A neutral titanium-site vacancy in Ti3VTe8 (space group R-3m) (24-site supercell) was studied in HSEsol, where its total magnetic moment per cell equals 2.518 μ_B and its largest local magnetic moment (spin contribution) equals 1.923 μ_B.
Neutral antisite sulfur on the selenium sublattice (site 3 of 3) in ordered GaSe0.375S0.625 (space group P3m1) (48-atom supercell, elemental reference states) was studied in LDA (remark: doubtful: it includes the strain energy of another functional's geometry), where its energy of formation equals -0.39 eV.
Gallium-site silicon (site 1 of 3) in ScGa3Al3N7 (space group R3m) (doped with 8.33% silicon) was studied in HSE06 (remark: doubtful: the k-mesh, or the interpolation on it, may be too coarse), where its theoretical largest gap near EF equals 2.256 eV.
Experiment gives undoped AgSbS2 (phase not stated) a band gap of 1.73 eV. Within PBEsol, antimony-site lead in AgSbS2 (space group Pnma) (1 of 8 replaced) is found to have a theoretical largest gap near EF of 1.180 eV and a theoretical E_gap (HOMO-LUMO) of 0.000 eV.
Within PBEsol, nickel-site magnesium (site 1 of 2) in SrNi4O8 (space group R-3m) (doped with 25% magnesium) is found to have a density of states within about 0.4 eV of the Fermi energy of 0.074 states/eV per atom, a total magnetic moment per cell of 0.000 μ_B and a largest local magnetic moment (spin contribution) of 0.000 μ_B.
BaSr2Te2S (space group C2/c) was studied in r2SCAN, where its hole effective mass (harmonic mean over directions) equals 0.451 mₑ, its shear modulus (VRH average) equals 22.99 GPa, its modulus of elasticity (Hill average) equals 57.10 GPa, its BaSr2S3–BaSr2Te3 mixing energy (C2/c endmembers as reference) equals 44.48 meV/atom, its polycrystalline Poisson's ratio ν (Hill average) equals 0.242 and its vL (polycrystal) equals 3.848 km/s.
a PtPd4Ni4(1 0 0) slab (space group I4/mmm) (d_slab = 8.0 Å) was studied in r2SCAN, where its net magnetization equals 0.57 μ_B/atom.
A (010) film of ZrTaC2 (about 9 Å thick, with W for the outermost Ta) was studied in HSE06 (remark: doubtful: this k-mesh is coarse for a metal), where its work function φ equals 3.35 eV.
Within MS-PBEl, TiV2Ge2 (space group P4/mbm) is found to have a density of states within about 0.4 eV of the Fermi energy of 0.510 states/eV per atom.
a MgGaAs(0 0 1) slab (space group C2) (d_slab = 15.0 Å) was studied in r2SCAN, where its density of states within about 0.2 eV of the Fermi energy equals 0.049 states/eV per atom.
a ZrAuGe2(1 0 0) slab (space group P4/nmm) (d_slab = 13.6 Å) was studied in PBEsol, where its density of states within about 0.2 eV of the Fermi energy equals 0.573 states/eV per atom.
Within HSE06, a neutral sulfur-site vacancy (next to 1 Mo and 2 Zr) in a sheet of ZrWMoS6 (27-atom supercell, elemental reference states) (remark: doubtful: it includes the strain energy of another functional's geometry) is found to have an energy of formation of 2.52 eV.
ordered In0.2Ga0.6Al0.2Sb (space group Cm) was studied in HSE06, where its theoretical E_gap equals 0.80 eV.
Ba5SrSO5 (space group Cm) was studied in HSE06, where its formation energy per atom equals -2.47 eV per atom.
Neutral oxygen at an interstitial site in SnSi2Ge3 (space group Pm) (24-atom supercell, elemental reference states) was studied in PBEsol, where its energy of formation equals -2.34 eV.
BaPdGa (space group P213) was studied in PBEsol, where its lowest ω_opt(Γ) (< 0 if imaginary) equals 42.57 cm^-1.
a Sc3Zn4Si2(10-10) slab (space group P-62m) (d_slab = 11.1 Å) was studied in PBEsol, where its theoretical E_gap equals 0.00 eV.
Within MACE-MPA-0 (machine-learned potential), the (110) surface of Ce2Si7 (space group Cmmm) (11.4 Å film) is found to have a specific surface energy of 0.98 J m-2.
Within r2SCAN, a neutral K vacancy (site 2 of 2) in K2ZnBr4 (space group P21/m) (28-atom cell, from the pure elements) is found to have an energy of formation of 5.10 eV.
Within HSE06, a WMnNi2(1 0 0) slab (space group I4/mmm) (d_slab = 7.1 Å) is found to have a theoretical E_gap of 0.00 eV.
Within HSE06, gallium-site silicon (5-fold site) in La2Pt4NiGa3 (space group C222) (1 of 9 replaced) is found to have a density of states within about 0.4 eV of the Fermi energy of 0.407 states/eV per atom.
CsSrBi (space group P4/nmm) was studied in HSE06, where its mean atomic volume equals 50.7 A^3/atom.
Within MACE-MPA-0 (machine-learned potential), a neutral oxygen-site vacancy (next to 3 Ga and 1 Sc) in Sc2Ga2GeO8 (space group C2/m) (26-atom supercell, elemental reference states) is found to have an energy of formation of 5.09 eV.
Within r2SCAN, a Ta8Nb(1 1 0) slab (space group I4/mmm) (d_slab = 7.0 Å) is found to have a density of states within about 0.2 eV of the Fermi energy of 1.354 states/eV per atom.
Sb substituting for Bi in ZrPd6Bi (space group P4/mmm) (1 in 4) was studied in r2SCAN+SOC, where its density of states within about 0.4 eV of the Fermi energy equals 0.397 states/eV per atom.
Within PBEsol, an Ir2CuAl4(0001) slab (space group R-3m) (d_slab = 13.3 Å) is found to have a specific surface energy of 1.63 J m-2.
a Hf2PdGe2(1 0 0) slab (space group P4/mbm) (d_slab = 13.1 Å) was studied in HSE12 (remark: doubtful: it includes the strain energy of another functional's geometry), where its specific surface energy equals 1.95 J m-2.
Neutral hydrogen at an interstitial site in La6Ir2PtNi (space group R3) (30-atom supercell, elemental reference states) was studied in optPBE-vdW (remark: doubtful: it includes the strain energy of another functional's geometry), where its energy of formation equals -0.63 eV.
Within MACE-MPA-0 (machine-learned potential), neutral interstitial scandium in Sc8InS4 (space group I4/m) (26-atom supercell, elemental reference states) is found to have an energy of formation of 2.39 eV.
Pb5CdS6 (space group C2/m) was studied in HSE06, where its theoretical E_gap equals 1.34 eV.
Within PBEsol, a Zr2AlSi2(0 1 0) slab (space group C2/c) (d_slab = 10.4 Å) is found to have a work function φ of 3.85 eV.
Within PBEsol, neutral antisite zinc on the tellurium sublattice (site 3 of 3) in ordered ZnS0.25Te0.75 (space group R3m) (32-atom supercell, elemental reference states) is found to have an energy of formation of 3.30 eV.